Calculated properties

Interstitial Na in tetragonal PbTiO₃ (atoms exchanged with reservoirs of the pure elements) was studied in hybrid DFT (HSE06) (remark: a lower state may be missing; not checked against measurements), where its formation energy with Fermi level in mid gap equals 0.61 eV, its most stable charge with Fermi level in mid gap equals 1 e and its formation energy with Fermi level at valence band top (charge +1) equals -0.96 eV.
Within optB88-vdW//rev-vdW-DF2, the reaction MoO2Br2(g) + 2 H2(g) + 2/3 NH3(g) → Mo(s) + 1/3 N2(g) + 2 HBr(g) + 2 H2O(g) (remark: this method missed its lab check, putting depositions too far uphill) is found to have an electronic reaction energy of 1.49 eV, a reaction free energy with each gas at 1 bar (200 °C) of 1.11 eV, a reaction free energy with each gas at 1 bar (300 °C) of 1.00 eV and a reaction free energy with each gas at 1 bar (400 °C) of 0.89 eV.
Within r2SCAN+rVV10, tricarbonyl(cycloheptatriene)molybdenum adsorbed on a full inhibitor layer of acetic acid (bound by AcOH → C2H3O2* + ½ H2; 7.4 per nm²) on bare W(110) surface (simulation cell cross-section 1.48 nm²) (remark: not checked against measurements) is found to have a molecular adsorption energy (negative if bound) of -0.67 eV.
Au on Ga's site in InGaZnO4 (P2/m) (Ga and Zn ordered in rows, charge +1, spin 1/2, about Cs symmetry, nucleus: O with 2 Ga at 1.90 Å and 1 Zn at 2.02 Å, 2.64 Å from the atom with the most spin, mean of 2 alike) was studied in hybrid DFT (HSE06), where its principal ¹⁷O hyperfine value (smallest in size) equals 1.14 MHz, its principal ¹⁷O hyperfine value (middle in size) equals 1.37 MHz, its principal ¹⁷O hyperfine value (largest in size) equals -9.84 MHz and its core-polarization part of the isotropic ¹⁷O hyperfine coupling equals 2.80 MHz.
An In atom (neighbours O at 2.10, 2.14, 2.14 and 2.21 Å; H at 1.80 Å; nearest metal In at 3.32 Å; 1.8 Å from the defect) at an O vacancy holding one H (charge -1; as H on metal; the missing O was bonded to 4 In; nearest metals In at 1.7 Å, In at 1.9 Å, In at 2.2 Å, In at 3.1 Å and In at 3.7 Å) in a-InGaZnO (In:Ga:Zn = 10:1:1) was studied in DFT (r2SCAN) (remark: such values missed their lab check, which had only other elements; a learned potential made the glass; it may ionize in a larger cell; metals trap two of the electrons, and in HSE06 such forms are almost never as stable as charge +1), where its quadrupole coupling C_Q of ¹¹⁵In equals -155 MHz and its field-gradient asymmetry η equals 0.77.
the elementary step SiHOC(CH₃)(CHC(CH₃)(O))* → SiOC(CH₃)(CHC(CH₃)(O))* + H* over the Ru(0001) slab was studied in r2SCAN+rVV10//rev-vdW-DF2 (remark: the same calculation in rev-vdW-DF2 missed its lab check), where its activation barrier from the adsorbed reactant equals 0.16 eV.
Within r2SCAN-D4//ωB97X-D3(BJ), the gas-phase dissociative ionization e⁻ + GeMeI3 → GeI3 + CH3⁺ + 2 e⁻ (remark: not checked against measurements) is found to have a thermochemical threshold energy at 0 K of 12.81 eV.
Interstitial W in alpha-As₂Se₃ was studied in r2SCAN+rVV10 with HSE06 band edges (remark: a lower state may be missing; a charge may not be stable), where its highest stable charge equals 3 e.
Phosphorus trapped by the nickel vacancy in orthorhombic NiSi (Pnma) (P coordination: 5 Ni + 3 Si, one Si atom shifted from Si site to Ni site) was studied in DFT (r2SCAN), where its shortest P-Ni distance equals 2.19 Å, its shortest P-Si distance equals 2.31 Å and its distance of P from the nearest ideal Si site (a vacated one) equals 0.16 Å.
Within PBEsol ΔSCF on r2SCAN+rVV10 geometries, an N atom (in C9H24HfN3; bonded to 2 C and Hf) of the adsorbed product of the step O-H* + Hf(NEtMe)4 → O-Hf(NEtMe)3* + HNEtMe on hydroxylated (1̄11) surface of monoclinic HfO₂ with 2.3 terminal and 2.3 bridging OH groups per nm² (coverage = 0.76/nm2) (remark: its lab check passed, but had no case like this; the product may have lower forms) is found to have a core-level N 1s binding energy (from the vacuum level of the adsorbate-free surface, calibrated to one measured line) of 402.73 eV.
The reaction Si-H* + aniline → Si-NHPh* + H2 on 2×1 reconstruction of Si(100) with one NH₂ and one H coadsorbed on each dimer and NH₂ at the same end of every dimer in a row (simulation cell cross-section 1.18 nm²) was studied in ωB97M-V//r2SCAN+rVV10 (remark: not checked against measurements), where its reaction energy (from the separated reactants to the adsorbed products) equals -0.63 eV, its reaction energy (from the separated reactants to the separated products) equals -0.54 eV and its desorption energy of the gaseous product equals 0.09 eV.
Within scalar-relativistic r2SCAN, a neutral F atom interacting with a neutral Br atom in vacuum (unrestricted formalism, lowest electronic state obtained) is found to have a net number of unpaired spins (0.15 Å apart) of 2, a net number of unpaired spins (0.2 Å apart) of 2, a net number of unpaired spins (0.25 Å apart) of 0.00, a net number of unpaired spins (0.3 Å apart) of 0.00, a net number of unpaired spins (0.35 Å apart) of 0.00 and a net number of unpaired spins (0.4 Å apart) of 0.00.
The reaction O-[C3H9Si]* + WF6 → O-WF5* + [C3H9Si]F at a full inhibitor layer of (dimethylamino)trimethylsilane (bound by SiMe3(NMe2) + H* → SiC3H9* + C2H7N; 2.8 per nm²), less one molecule per cell, on amorphous SiO₂ with 4.1 OH per 100 Å² of surface (at a gas pressure of 10 Pa, in a 1.45 nm² simulation cell) was studied in transition-state theory on HSE06-D3(BJ)//r2SCAN+rVV10 (remark: not checked against measurements; one patch of a glass that a learned potential made; the slab has a lower form; with estimated vibrations), where its log10 of the rate constant of the reaction from the adsorbed state in s⁻¹ (400 °C) equals -4.3.
The reaction Ni* + 2 Cl* + pyridine(g) → Ni vacancy + NiCl2(py)(g) (py = pyridine) at a top Ni atom (originally bonded to 5 Cl) on NiCl2(10-14) (1.44 nm² cell) was studied in rev-vdW-DF2//r2SCAN+rVV10 (remark: not checked against measurements), where its overall reaction energy per atom removed equals 1.56 eV.
Within binary-encounter-Bethe (BEB) theory on Hartree-Fock orbitals with an ωB97M-V threshold, gaseous CaH (name: calcium monohydride) (remark: not checked against measurements) is found to have an electron-impact ionization rate coefficient (Maxwellian electrons, kT = 2 eV) of 3.6e-15 m³/s, an electron-impact ionization rate coefficient (Maxwellian electrons, kT = 3 eV) of 1.2e-14 m³/s, an electron-impact ionization rate coefficient (Maxwellian electrons, kT = 5 eV) of 3.7e-14 m³/s and an electron-impact ionization rate coefficient (Maxwellian electrons, kT = 10 eV) of 9.7e-14 m³/s.
Fluorine trapped by the aluminum vacancy in cubic AuAl₂ (Fm3̄m) (F at a site neighboring 1 Al) was studied in DFT (r2SCAN) (remark: rough, from a coarse k-mesh), where its relaxation volume equals 4.1 Å³.
A Ge atom (in C3H9GeO3; bonded to 3 O, and to Cu of the surface) of reacted Ge(OMe)4 (split into C3H9GeO3 (on Cu) and CH3O (on Cu)) on pristine Cu(111) (coverage = 1.14/nm2) was studied in PBEsol ΔSCF on r2SCAN+rVV10 geometries (remark: not checked against measurements; a 3p hole stands in for the 3d one; other products may be lower), where its core-level Ge 3d5/2 binding-energy shift (relative to Ge bonded to 4 O in gaseous Ge(OMe)4, after adding the adsorbate-free surface's work function) equals -2.21 eV.
Within PBE0-D3(BJ)//ωB97X-D3(BJ), the H⁻ + RuH(PF₃)₃⁺ ion-pair channel of gas-phase RuH₂(PF₃)₃ under electron impact (remark: not checked against measurements) is found to have a thermochemical threshold energy at 0 K of 9.65 eV.
Within ωB97M-V//ωB97X-D3(BJ), the Cl⁻ + ZnBr⁺ ion-pair channel of gas-phase ZnClBr under electron impact (remark: not checked against measurements) is found to have a thermochemical threshold energy at 0 K of 9.43 eV.
Within rev-vdW-DF2//r2SCAN+rVV10, MgCp2 adsorbed on Si0.5Ge0.5(100)-(2×1), with one Cl on each dimer atom (coverage 0.82 per nm², reacted: MgC10H10Cl (with Cl from the surface, on Cl and Si), 3 Mg-C and 1 C-H bonds opened and 1 C-H bond formed) (remark: not checked against measurements; one random arrangement of the alloy; other products may be lower) is found to have a reactive adsorption energy from the gas (negative if exothermic) of -0.58 eV.
Within CCSD(T)//ωB97X-D3(BJ), the gas-phase dissociative ionization e⁻ + SiCp → Si⁺ + Cp + 2 e⁻ (remark: not checked against measurements) is found to have a thermochemical threshold energy at 0 K of 11.11 eV.
the gas-phase dissociative ionization e⁻ + TeOF2 → TeF2 + O⁺ + 2 e⁻ was studied in ωB97M-V//ωB97X-D3(BJ) (remark: not checked against measurements), where its thermochemical threshold energy at 0 K equals 17.99 eV.
Vacancy-assisted W migration in hexagonal Ti₂AlN (P6₃/mmc) (substituting for Al, as a complex with a vacant Al site) was studied in optB86b-vdW on r2SCAN geometries (remark: the same calculation in r2SCAN missed its lab check), where its activation energy of diffusion at a fixed vacancy concentration equals 0.98 eV.
Within HSE06 on r2SCAN geometries, InGaZnO₄:W (R3m, 25% substitution on the In site, [W] = 3.1×10²¹ cm⁻³) (Ga and Zn on separate crystal planes, periodically arranged neutral dopants, cell fixed to the undoped r2SCAN one, spin-orbit interaction omitted) (remark: not checked against measurements; dopant states pin the Fermi level, so the carrier count is an estimate) is found to have a share of the conduction band edge on W of 16 % and a spin splitting of the conduction band edge (minority minus majority) of -0.113 eV.
Within LAK + Boltzmann transport with a constant relaxation time, Lu2AlSi2 (Immm) (r2SCAN structure, axes a < b < c) (remark: the same calculation in r2SCAN missed its lab check on Hall coefficients for a constant mean free path; so anisotropic that a polycrystal's value can lie far from the mean) is found to have an ordinary weak-field Hall coefficient at 295 K (negative if electron-like) (field along a) of 3.36 ×10⁻¹⁰ m³/C, an ordinary weak-field Hall coefficient at 295 K (negative if electron-like) (field along b) of 6.71 ×10⁻¹⁰ m³/C, an ordinary weak-field Hall coefficient at 295 K (negative if electron-like) (field along c) of 2.00 ×10⁻¹⁰ m³/C and an ordinary weak-field Hall coefficient at 295 K (negative if electron-like) (averaged over directions) of 4.02 ×10⁻¹⁰ m³/C.
gaseous CuCl(vtms) (vtms: vinyltrimethylsilane) was studied in PBE0-D3(BJ), where its dipole moment equals 5.94 D, its HOMO energy equals -7.28 eV, its calculated HOMO-LUMO gap equals 5.40 eV, its zero-point energy equals 410.1 kJ/mol, its standard entropy at 298 K equals 477 J/(mol K) and its harmonic wavenumber of the strongest infrared band equals 869 cm-1.
A neutral Ta vacancy defect in hexagonal TaSi₂ (P6₂22) (Ta chemical potential set to that of the pure element) was studied in DFT (r2SCAN) (remark: not checked against measurements), where its formation energy equals 3.37 eV.
a vacancy of Ni in amorphous Ni55W45 (mean over sites) was studied in PBEsol on r2SCAN geometries (remark: not checked against measurements; a learned potential made the glass; sites were chosen for an easy hop of the host's atom), where its formation energy (against bulk Ni) equals 1.53 eV.
The reaction Mo(NtBu)2(NMe2)2 → C12H29MoN4* + H* (by C-H scission, with the H going to the surface's N; Mo(NtBu)2(NMe2)2 = bis(tert-butylimido)bis(dimethylamido)molybdenum) on clean TiN (100) facet (at a gas pressure of 10 Pa, in a 1.78 nm² simulation cell) was studied in transition-state theory on r2SCAN+rVV10 (remark: this method missed its lab check on sticking probabilities; other bonds change too; the product can fall back, so it assumes a further step that takes 1 s; the product is barely a minimum; with estimated vibrations), where its log10 of the net rate per site in s⁻¹, ignoring competing reactions (150 °C) equals -19.9, its log10 of the net rate per site in s⁻¹, ignoring competing reactions (250 °C) equals -15.8, its log10 of the net rate per site in s⁻¹, ignoring competing reactions (350 °C) equals -13.0 and its log10 of the net rate per site in s⁻¹, ignoring competing reactions (450 °C) equals -10.9.
Within r2SCAN on HSE06 geometries, a native Si interstitial in beta-Si₃N₄ (charge +3, spin 1/2, about Cs symmetry, nucleus: N with 4 Si at 1.81 to 1.90 Å, 4.07 Å from the atom with the most spin) (remark: in a test radical the isotropic part was over 25% off the all-electron value) is found to have an isotropic ¹⁴N hyperfine coupling a of 1.21 MHz and an axial ¹⁴N hyperfine coupling b (A∥ = a + 2b) of 0.24 MHz.
Within PBE0-D3(BJ), the gas-phase reaction Fe(OAc)2 → Fe(OAc) + OAc (remark: not checked against measurements; the functionals disagree widely; a ground state's spin is unsure) is found to have a bond dissociation enthalpy at 298 K of 454.8 kJ/mol and a reaction entropy at 298 K and 1 bar of 179 J/(mol K).
An O atom (bonded to 1 In, 1 Ga and 2 Zn; 3.35 Å from the defect) at an O vacancy (charge 0; the missing O was bonded to 1 Ga and 3 Zn; nearest metals Ga at 1.4 Å, Zn at 1.7 Å, Zn at 2.0 Å, Zn at 2.2 Å and In at 2.9 Å) in a-InGaZnO (In:Ga:Zn = 1:1:2) was studied in HSE06 on r2SCAN geometries (remark: such values missed their lab check; a learned potential made the glass), where its quadrupole coupling C_Q of ¹⁷O equals 1.84 MHz.